compound & symmetry & case & theory & remark & result \\
\hline
the reaction Al(CH3)* → Al* + CH3* on Al-terminated NiAl(100) & - & - & harmonic transition-state theory on optB88-vdW//rev-vdW-DF2 & the same calculation in rev-vdW-DF2 missed its lab check on barriers; only an estimate, as no saddle converged & log₁₀ of the forward rate constant k$_{f}$ (s⁻¹) at 200 °C 3.1; log₁₀ of the forward rate constant k$_{f}$ (s⁻¹) at 300 °C 4.6; log₁₀ of the forward rate constant k$_{f}$ (s⁻¹) at 400 °C 5.6; log10 of the backward rate constant in site⁻¹ s⁻¹ at 300 °C and unit coverages 3.0 \\
β-Ga$_{2}$O$_{3}$(010) with 5.8 terminal (μ1) OH and 5.8 bridging OH per nm² & - & reaction O-H* + ZnEt2 → O-ZnEt* + C2H6 (first ligand exchange), simulation box cross-sectional area: 1.37 nm2 & transition-state theory on r²SCAN+rVV10 & this method missed its lab check on barriers & log10(k/s⁻¹) from the adsorbed state at 100 °C 9.5; log10(k/s⁻¹) from the adsorbed state at 200 °C 10.2; log10(k/s⁻¹) from the adsorbed state at 300 °C 10.7; log10(k/s⁻¹) from the adsorbed state at 400 °C 11.0 \\
alpha-cristobalite SiO$_{2}$ (101) surface carrying 4.9 × 10¹⁴ single silanols/cm² & - & band of the Si-O stretch of O bonded to Al and Si (mixed with the Al-O stretch of O bonded to Al and Si; one mode per cell) at the reacting site after the step O-SiMe3* + AlMe3 → O-AlMe2* + SiMe4 (earlier: SiMe3(NMe2) binds at O-H and loses NMe2 as HNMe2), computational cell 1.6 nm² in area & rev-vdW-DF2 & the product may have lower forms & d$_{avg}$ of the bonds involved in the stretching mode 1.600 Å \\
iridium adatom on Si-terminated IrSi(011) (lattice axes b < a < c) bearing 15.3 preadsorbed Si atoms per square nanometre & - & slab area 1.57 × 10⁻¹⁴ cm² per cell & r²SCAN+rVV10//rev-vdW-DF2 & the same calculation in rev-vdW-DF2 missed its lab check on clean surfaces; the surface itself rearranges; an adsorbed state may be short-lived; the layer is metastable & formation energy relative to Ir(s) -1.19 eV; coverage-induced change in adsorption energy from the clean surface (positive if weaker) -2.52 eV \\
4H-SiC & P63mc & interstitial Ir, 4H polytype, charge +1, atom: Si with 3 C at 1.81 to 2.00 Å and 1 Ir at 2.18 Å, 2.2 Å from the defect & HSE06 ΔSCF on r²SCAN geometries & such values missed their lab check; the frozen core may make Si's shifts 10 to 20% too large & Si 2p binding energy shift with respect to the corresponding site in the pristine bulk 0.43 eV; ΔE$_{B}$(Si 2p) relative to the perfect-crystal Si site average 0.41 eV \\
(CH3)2NNH2(ads) → CH3N(CH2)NH2(ads) + H(ads) on acetylacetonate-covered Ru(0001) (2.5 ligands/nm²) & - & 1.59 nm² cell, acac: acetylacetonate & optB88-vdW//rev-vdW-DF2 & the same calculation in rev-vdW-DF2 missed its lab check on clean surfaces' barriers; the clean surface's cell may differ in width & difference in gas-referenced transition-state energy between the covered and clean surfaces (covered − clean) 0.39 eV \\
a-In–Ga–Zn–O with cation ratio In:Ga:Zn = 5:1:6 & - & O atom (bonded to 1 In and 3 Zn; 3.27 Å from the defect) at an O vacancy (charge +2; the missing O was bonded to 1 In and 3 Zn; nearest metals Zn at 2.2 Å, In at 2.3 Å, Zn at 2.3 Å, Zn at 2.9 Å and Zn at 3.7 Å) & r2SCAN & such values missed their lab check; a learned potential made the glass; includes a lasting rearrangement of the glass & nuclear quadrupole coupling constant C_Q of ¹⁷O -2.25 MHz; quadrupolar asymmetry parameter η$_{Q}$ 0.42 \\
ordered Hf$_{0.5}$Zr$_{0.5}$O$_{2}$ & Cmmm & interstitial Au atom (Au$_{i}$) & HSE06 & this charge state isn't settled & nearest-neighbour Au–O distance, charge state -2 2.35 Å; nearest-neighbour Au–O distance, charge state -3 2.32 Å; nearest-neighbour Au–O distance, charge state -5 2.43 Å \\
monoclinic HfO2 & P21/c & S on O's site next to Sn on Hf's site, charge +4, at a 3-fold site of O, C1 symmetry, local vibrational mode: the 2nd highest of 2, mainly a stretch of O-S & HSE06 at r²SCAN's lattice & its lab check passed, but had no case like this & ν$_{harm}$ 915 1/cm \\
glassy GeS$_{2}$ & - & reaction S-S + H2O → S-OH + H-S of one molecule with one S-S bond, at one 2.05 Å bond picked for a low product, with the attacked S bonded to 2 S, and the leaving S to 1 S and 1 Ge at an angle of 98° to the bond & transition-state theory on r²SCAN+rVV10 & not checked against measurements; a learned potential made the glass; no tunnelling or back reaction & log10 prefactor (s⁻¹, incl. ZPE term, 25 °C) 12.3; log₁₀ k (k in s⁻¹, from the reactant complex, 400 °C) -5.5; log10 of the reaction rate per bond in s⁻¹ at 400 °C, in equilibrium with the gas at 1 bar -8.9; log10 prefactor (s⁻¹, incl. ZPE term, 400 °C) 11.3; log₁₀ k (k in s⁻¹, from the reactant complex, 900 °C) 1.3; log10 of the reaction rate per bond in s⁻¹ at 900 °C, in equilibrium with the gas at 1 bar -3.0 \\
non-crystalline In$_{2}$O$_{3}$ & - & H atom (neighbours In at 1.79 Å (which has 5 O); nearest O at 2.58 and 2.81 Å; H at 2.29 Å) at an O vacancy holding two H (charge 0; as two H on metals; the missing O was bonded to 3 In; nearest metals In at 2.2 Å, In at 2.3 Å, In at 2.4 Å, In at 3.2 Å and In at 3.2 Å) & r2SCAN & such values missed their lab check, which had only other elements; a learned potential made the glass & ²H C_Q 0.052 MHz; quadrupolar asymmetry parameter η$_{Q}$ 0.17 \\
O adatom on Si-precovered (13.7 per nm²), Si-terminated NbSi$_{2}$(10$\bar{1}$2) & - & slab area 1.53 × 10⁻¹⁴ cm² per cell & rev-vdW-DF2 & this method missed its lab check on clean surfaces; the surface itself rearranges; the layer has a lower arrangement that the search missed & coverage-induced change in adsorption energy from the clean surface (positive if weaker) 0.15 eV \\
pristine GaAs (110) facet & - & Cl atom (bonded to Ga of the surface) of reacted Si2Cl6 (split into Cl5Si2 (on As) and Cl (on Ga)), surface coverage 0.74 nm⁻² & r²SCAN on r²SCAN+rVV10 geometries & other products may be lower & ground-state QTAIM charge of Cl -0.62 e; Bader charge of Cl with the core hole (hole charge included) 0.05 e; extra electrons in the adsorbate's Bader volumes with the core hole relative to the ground state (overestimate of charge transfer) 0.24 \\
alpha-quartz GeO2 & P3121 & Mg on Ge's site, charge +1, spin 3/2, about C2 symmetry, nucleus: O with 2 Ge at 1.73 to 1.75 Å, 2.68 Å from the atom with the most spin, mean of 2 alike & HSE06 & a lower, rearranged state exists; the ground state is unsure & principal component of A(¹⁷O) with the smallest absolute value 1.31 MHz; ¹⁷O A-tensor eigenvalue of intermediate magnitude 1.48 MHz; ¹⁷O HFC principal value A$_{ii}$ (greatest in magnitude) -7.67 MHz; core-polarization contribution to the ¹⁷O isotropic hyperfine coupling constant 2.40 MHz \\
hexagonal lanthanum(III) oxide & P$\bar{3}$m1 & La-site Cu (Cu$_{La}$), total magnetic moment 1 μB for q = +1 and 0 μB for q = 0 & r2SCAN & it has rearranged away from the named sites; the same atoms are lower as another defect; such values missed their lab check & effective vibrational energy ħΩ of the charge +1 state along the +1/0 configuration coordinate 15 meV; reorganization energy in charge state 0, from the optimized geometry of charge state +1 0.63 eV; Huang–Rhys factor in charge state 0, starting from the geometry of charge state +1 18; effective vibrational energy ħΩ of the charge 0 state along the +1/0 configuration coordinate 24 meV; photoluminescence linewidth at 0 K for recombination of a conduction-band electron with the defect in charge state +1 0.42 eV \\
tantalum trialuminide & I4/mmm & D0₂₂, equal triaxial tension & r2SCAN & - & frequency of the softest non-translational phonon mode in a small supercell under 12% mean linear strain (negative values denote imaginary modes) 1.09 THz \\
wurtzite gallium(III) nitride & P6$_{3}$mc & Mn–S defect pair (Mn$_{Ga}$–S$_{N}$), charge +1, spin 2, about Cs symmetry, nucleus: Ga with 4 N at 1.92 to 1.97 Å, 2.87 Å from the atom with the most spin, mean of 2 alike & r²SCAN on HSE06 geometries & - & ⁶⁹Ga quadrupole coupling constant -11.6 MHz; site spin magnetisation (Voronoi-cell integration) 0.008 electrons \\
Al2Cu & #140 & Bi replacing Al, rich limits from the elemental reference phases or the onset of spontaneous vacancy formation, neglecting secondary compound phases & RPBE on r²SCAN geometries & not checked against measurements & defect formation energy of dissolved Bi, Cu-rich chemical potentials, bulk Bi reference 1.09 eV; defect formation energy of dissolved Bi, Al-rich chemical potentials, bulk Bi reference 1.32 eV \\
alpha-aluminium oxide & - & Al-site Pt (Pt$_{Al}$), charge 0, spin 1/2, about C1 symmetry, nucleus: O with 3 Al at 1.80 to 1.92 Å and 1 Pt at 2.14 Å, 2.14 Å from the atom with the most spin & r²SCAN on HSE06 geometries & in a test radical the isotropic part was over 25% off the all-electron value & ¹⁷O A$_{iso}$ -107 MHz; A$_{dip}$(¹⁷O) (A∥ = A$_{iso}$ + 2A_dip) -25.1 MHz \\
gaseous Si(NH2) & - & name: amidosilicon & G0W0@ωB97X-D3(BJ)//ωB97X-D3(BJ) & not checked against measurements & electron binding energy of occupied level 7, numbered downward from the highest with degenerate levels taken together 27.1 eV \\
clean In-adatom InN(0001)-(2×2) surface & - & reaction C3H8(g) → CH(CH3)2* + H* (dissociative adsorption; CH(CH3)2 goes to the In adatom and H to the In rest atom) at an adatom and the nearest rest atom (bare In and bare In), slab model with a 1.30 nm² lateral cell & rev-vdW-DF2//r²SCAN+rVV10 & not checked against measurements; its electronic state is in doubt & ΔE$_{rxn}$ from the separated reactants to the product 0.06 eV \\
antipolar orthorhombic (Pbca) HfO$_{2}$ doped with 6.25 cat.% Lu, charge-compensated by oxygen vacancies on 1.56% of the O sites & - & on a (111) polar-phase template at -2% epitaxial strain, in its own energetically favored orientation, one Hf$_{30}$Lu$_{2}$O$_{63}$ quasirandom configuration & r2SCAN & not checked against measurements & relative energy with respect to the ferroelectric Pca2_1 film -13.9 meV per formula unit \\
a-In–Ga–Zn–O with cation ratio In:Ga:Zn = 2:1:3 & - & O atom (bonded to 2 In and 2 Zn; 3.10 Å from the defect) at interstitial H (charge -1; as a hydroxyl; nearest metals Zn at 2.5 Å, Ga at 2.7 Å, Zn at 2.7 Å, In at 2.9 Å and In at 2.9 Å) & HSE06 on r²SCAN geometries & such values missed their lab check; a learned potential made the glass; it may ionize in a larger cell; metals trap two of the electrons, and in HSE06 such forms are almost never as stable as charge +1; includes a lasting rearrangement of the glass & nuclear quadrupole coupling constant C_Q of ¹⁷O -2.56 MHz \\
reaction of adsorbed ZnF with adsorbed H to form adsorbed Zn and adsorbed HF on Pt(111) & - & - & r²SCAN+rVV10//rev-vdW-DF2 & the same calculation in rev-vdW-DF2 missed its lab check; the path's real top is probably higher; only an estimate, as no saddle converged; the top lies below the separated reactants or products & reaction barrier referenced to the separately adsorbed reactants 0.85 eV \\